Computed values

Compound & System & Theory & Remark & Result \\
\hline
bare Al(111) slab & surface Al atom (bonded to 9 Al, and to N of the adsorbate; level with the adsorbate-free surface's top heavy atom; one of 3 alike) beside the adsorbed product of the step NH2* → NH* + H* (earlier: NH2 is adsorbed alone), coverage 0.91 per nm² & RPBE ΔSCF on r2SCAN+rVV10 geometries & its lab check passed, but had no case like this; the product may have lower forms & E_B(Al 2p3/2) (E_F = 0, calibrated to one experimental line) 72.92 eV; aluminum 2p3/2 core-electron binding energy shift (ΔCEBE) from the same level in the substrate 0.28 eV \\
AlN (10-10) face with all top aluminum sites singly occupied by OH and all top nitrogen sites singly occupied by hydrogen & Al atom (bonded to 3 C, and to O of the surface) of intact adsorbed AlMe3, coverage 1.08 per nm² & HSE06 ΔSCF on r2SCAN+rVV10 geometries & its lab check passed, but had no case like this; the surface is metastable, as it has a lower form; its calibration, in a metal, may not carry over & Al 2p3/2 binding energy (referenced to the vacuum level of the adsorbate-free surface, calibrated to one measured line) 76.84 eV \\